* tetragonal AgSn$_4$Sb$_5$ in I4/mmm, No. 139, (110) surface, 12.0 Å thin film: SOGGA (remark: doubtful) density of states within about 0.2 eV of the Fermi level 0.468 states/eV per atom
* MoMnAs, slab model of the (110) surface, thickness: approx. 8 Å, indexing: ordered cell, substitution: Fe for outermost Mn: hybrid DFT (HSE06) density of states within about 0.2 eV of the Fermi level 0.344 states/eV per atom
* monoclinic Co$_2$Pt$_2$Cu$_3$ in C2/m, No. 12, (001) surface, 11.9 Å thin film: DFT (r2SCAN) density of states within about 0.2 eV of the Fermi level 0.635 states/eV per atom, spin polarisation near the Fermi level -51.28 %, largest spin moment on one atom 2.136 μB
* rhombohedral Sr$_2$NiGe in R3m, No. 160, (11$\bar{2}$0) surface, 4.2 Å thin film: HSEsol density of states within about 0.2 eV of the Fermi level 0.834 states/eV per atom
* tetragonal TaNb$_4$CN$_4$ in I4mm, No. 107, (110) surface, 6.6 Å thin film: HSEsol density of states within about 0.2 eV of the Fermi level 0.360 states/eV per atom
* Sc2TiRu3Si3 in Amm2, (010) surface, 17.4 Å film: r²SCAN+rVV10 density of states within about 0.2 eV of the Fermi level 0.478 states/eV per atom
* L12 AuCu3 in Pm-3m, (311) surface, 5.6 Å film: r²SCAN+SOC (remark: doubtful) density of states within about 0.2 eV of the Fermi level 0.374 states/eV per atom
* tetragonal SmCuSb$_2$ in P4/nmm, No. 129: HISS density of states within about 0.2 eV of the Fermi level 0.398 states/eV per atom, spin polarisation near the Fermi level 22.96 %, largest spin moment on one atom 5.792 μB
* Fe2Pt2Pd5 in C2/m, (010) surface, 7.6 Å film: DFT-PBEsol density of states within about 0.2 eV of the Fermi level 1.033 states/eV per atom, spin polarisation near the Fermi level -21.80 %, largest spin moment on one atom 3.286 μB
* hexagonal nickel polonide in P6$_3$/mmc, No. 194, (10$\bar{1}$0) surface, 3.6 Å thin film: v2-sregTM density of states within about 0.2 eV of the Fermi level 0.834 states/eV per atom
* orthorhombic Fe$_3$PtPd$_2$ in Pmmm, No. 47, (110) surface, 6.5 Å thin film: hybrid DFT (HSE06) density of states within about 0.2 eV of the Fermi level 0.279 states/eV per atom, largest spin moment on one atom 3.498 μB
* rhombohedral Y$_4$PtZn$_2$Al in R$\bar{3}$m, No. 166: BEEF-vdW density of states within about 0.2 eV of the Fermi level 0.552 states/eV per atom
* orthorhombic HfCoGe in Pnma, No. 62, (001) surface, 14.2 Å thin film: MS1 density of states within about 0.2 eV of the Fermi level 0.796 states/eV per atom
* monoclinic MnPd$_{10}$ in C2/m, No. 12, (001) surface, 5.9 Å thin film: DFT (r2SCAN) density of states within about 0.2 eV of the Fermi level 1.189 states/eV per atom, spin polarisation near the Fermi level -21.62 %, largest spin moment on one atom 4.210 μB
* Y2ScAu in Imm2: OFR2 density of states within about 0.2 eV of the Fermi level 0.953 states/eV per atom, mean Fermi velocity 2.767 10⁵ m/s
* tetragonal AgIn$_8$ in I4/mmm, No. 139, (100) surface, 4.9 Å thin film: r²SCAN+rVV10 (remark: doubtful) density of states within about 0.2 eV of the Fermi level 0.726 states/eV per atom
* tetragonal Sc$_2$ZrPd in P4/mmm, No. 123, (110) surface, 11.6 Å thin film: DFT-PBEsol density of states within about 0.2 eV of the Fermi level 1.143 states/eV per atom
* tetragonal NpPd$_2$Si$_2$ in I4/mmm, No. 139: DFT (LDA) (remark: not the ground state) density of states within about 0.2 eV of the Fermi level 2.084 states/eV per atom, spin polarisation near the Fermi level 65.79 %, largest spin moment on one atom 3.338 μB
* orthorhombic V$_2$Ru in Cmcm, No. 63, (010) surface, 12.6 Å thin film: DFT-PBEsol density of states within about 0.2 eV of the Fermi level 0.893 states/eV per atom
* Pd4Cu3In2 in C2/m, (100) surface, 8.0 Å film: r²SCAN+SOC density of states within about 0.2 eV of the Fermi level 0.433 states/eV per atom
* monoclinic Zr$_3$W$_3$N$_4$ in C2, No. 5: r²SCAN+SOC density of states within about 0.2 eV of the Fermi level 0.431 states/eV per atom
* HfPdCu, slab model of the (110) surface, t ≈ 7 Å, outermost Cu atoms replaced with Co: DFT-PBEsol density of states within about 0.2 eV of the Fermi level 0.947 states/eV per atom, spin polarisation near the Fermi level -51.48 %, largest spin moment on one atom 1.140 μB
* monoclinic Au$_2$GaTe$_3$ in Cc, No. 9, (010) surface, 19.7 Å thin film: WC density of states within about 0.2 eV of the Fermi level 0.468 states/eV per atom
* orthorhombic Y$_7$Pd$_2$Se$_2$ in Imm2, No. 44, (010) surface, 22.7 Å thin film: optB88-vdW density of states within about 0.2 eV of the Fermi level 1.046 states/eV per atom
* tetragonal Ni$_8$Sb in I4/mmm, No. 139, (001) surface, 3.6 Å thin film: DFT (r2SCAN) density of states within about 0.2 eV of the Fermi level 1.164 states/eV per atom, spin polarisation near the Fermi level -85.07 %, largest spin moment on one atom 0.760 μB
* monoclinic Ti$_2$Nb$_2$In in C2/m, No. 12: hybrid DFT (HSE06) density of states within about 0.2 eV of the Fermi level 0.785 states/eV per atom
* monoclinic InAu$_2$SnBi in C2/m, No. 12, (010) surface, 8.9 Å thin film: DFT (r2SCAN) (remark: doubtful) density of states within about 0.2 eV of the Fermi level 0.307 states/eV per atom
* orthorhombic Ag$_2$Cu$_3$Al$_8$ in Cmmm, No. 65, (110) surface, 13.7 Å thin film: HSEsol density of states within about 0.2 eV of the Fermi level 0.274 states/eV per atom
* trigonal HfZrNbS$_6$ in P312, No. 149, two-dimensional (2D) nanosheet, N = 2 layers: rVV10 density of states within about 0.2 eV of the Fermi level 0.529 states/eV per atom
* Zr2O in P-3m1, (11-20) surface, 4.9 Å film: DFT (r2SCAN) density of states within about 0.2 eV of the Fermi level 0.789 states/eV per atom
* TiNb in P4/nmm, (001) surface, 12.8 Å film: DFT-PBEsol density of states within about 0.2 eV of the Fermi level 1.439 states/eV per atom
* hexagonal PdNiSn in P$\bar{6}$2m, No. 189, (10$\bar{1}$0) surface, 6.1 Å thin film: SG4 density of states within about 0.2 eV of the Fermi level 0.446 states/eV per atom